Calculated properties

Crystal	Space group	System	Theory	Result
PbBrI	R-3m	neutral Cu interstitial, 24-atom cell	r2SCAN+D3(BJ)	greatest distance moved by any host atom 0.128 Å
Ti<sub>4</sub>CuGaN<sub>2</sub>	P-6m2	(11-20) facet, 4.4-Å-thick slab	r2SCAN meta-GGA	E<sub>vac</sub> − E<sub>F</sub> 3.51 eV
BaCaZnP<sub>2</sub>	Cmc2<sub>1</sub>	(100) facet, 6.3-Å-thick slab	HSE06 hybrid DFT	E<sub>vac</sub> − E<sub>VBM</sub> 3.85 eV
V<sub>2</sub>Mo<sub>2</sub>Al<sub>3</sub>	R-3m	(0001) facet, 12.3-Å-thick slab	PBEsol+SOC	calculated band gap E<sub>g</sub> 0.00 eV